Computed values

Within LAK, TiN(001)/m-HfO₂(010)/TiN(001) stack with 7.5 excess O nm⁻² and an interstitial O (2.4 Å into the electrode, measured from interface 1, 9.4×10¹³/cm²) (remark: one site in one model; the defect moves or rebonds away from this site; includes a wider rearrangement of the stack; only its sign was checked against measurements) is found to have a ΔSBH for electrons (positive = increase in effective work function) of 0.02 eV.